Computed values

At the GFN1-xTB (tight binding) level, the V_Si (q = 0) defect (site 6 of 14) in GeSi14C [P3m1] (48-atom supercell) shows a density of states within about 0.4 eV of the Fermi energy of 0.162 states/eV per atom.
At the PBE level, a vanadium atom occupying a Hf lattice site in HfZrTi2N4 [Cmmm] (1-in-4 replacement) shows a density of states within about 0.4 eV of the Fermi energy of 0.429 states/eV per atom, a spin polarisation of the electronic states near the Fermi level of 0.95 %, a net magnetic moment of the simulation cell (spin only) of 0.667 Bohr magnetons and a largest local magnetic moment (spin contribution) of 0.798 Bohr magnetons.
At the PBE level, Ta3Ge2Si4(001) [C2] (t_film = 20.0 Å) shows a density of states within about 0.2 eV of the Fermi energy of 0.561 states/eV per atom.
At the PBEsol level, Fe2P-type Pt2Ge shows a density of states within about 0.4 eV of the Fermi energy of 0.235 states/eV per atom.
According to PBE+D4, Al4P2AsSb [Cm] has a directional harmonic mean hole mass ⟨1/mh*⟩⁻¹ of 0.254 m₀.
According to r2SCAN, Hf4TiC2N3 [Cm] has a cell length a of 5.557 Å, a lattice parameter b of 3.210 Å and a length of lattice vector c of 13.11 Å.
At the LDA level, W2Mo(110) [Cmme] (t_film = 6.4 Å) shows a mean nearest-neighbor separation of 2.592 Å, a separation of the film's two opposite outermost atomic planes of 4.848 Å and a minimum interatomic distance of 2.546 Å.
At the PBEsol level, dinickel silicide(110) [Fm-3m] (t_film = 9.4 Å) shows a WF of 4.98 eV. As measured, Ni2Si (Pnma) has a work function of 4.94 eV.
According to PBE, the Te_Sb (q = 0) defect in a sheet of BiSbTe3 (20-atom cell, chemical potentials of the pure elements) has a formation enthalpy of 0.93 eV.
According to PBE, BaSrHf2O6 [I-42m] (remark: doubtful) has a directional harmonic mean hole mass ⟨1/mh*⟩⁻¹ of 2.027 m₀.
According to PBE, FeCoAs2(010) [Pmn2_1] (t_film = 10.4 Å) (remark: doubtful) has a WF of 4.66 eV.
According to LDA, a slab model of the (111) surface of TiCo3 (thickness of about 8 Å, with substitution of the outermost Co by Pt) has a density of states within about 0.2 eV of the Fermi energy of 1.091 states/eV per atom, a spin polarisation of the electronic states near the Fermi level of -23.31 % and a largest local magnetic moment (spin contribution) of 0.845 Bohr magnetons.